Formula, Symmetry, Theory, Remark, Bulk over shear modulus, Longitudinal sound speed [km/s], Transverse sound speed [km/s], Mean sound speed [km/s], Debye temperature [K], Minimum lattice thermal conductivity [W/(m K)]
gamma-NiZrH3, -, r²SCAN, "metallic, and in good metals electrons carry most of the heat", 2.19, 6.34, 3.38, 3.77, 564, 1.8
PtNiSbO6, P42nm, r²SCAN+U, -, 2.34, 6.45, 3.36, 3.76, 505, 1.5